Computed values

r2SCAN meta-GGA gives LiTeF5 (No. 79) a mass per unit volume of 3.48 g/cm3, a formation energy ΔE_cp relative to the most competing phases of 23 meV atom⁻¹ and a cohesive energy of 3.68 eV/atom.